First-principles data

Crystal & System & Method & Transition-state volume per cation [Å3] & Calculated band gap (at the transition state) [eV] \\
\hline
polar orthorhombic (Pca2_1) ZrO$_2$, Al on 12.5% of cation sites, Ti on 6.25% of cation sites, compensating O vacancies on 3.12% of O sites & at zero stress, one Zr$_{26}$Al$_4$Ti$_2$O$_{62}$ SQS realization, spatially uniform switching, roles of polar and spacer layers exchanged & r2SCAN+rVV10 & 33.08 & 3.4 \\